CsRbNiO2 (space group Cmcm) by PBEsol+U (remark: doubtful: it includes the strain energy of another functional's geometry) -> ΔH_mix relative to Cs2NiO2 (I4/mmm) and Rb2NiO2 (I4/mmm) 6.801 meV per atom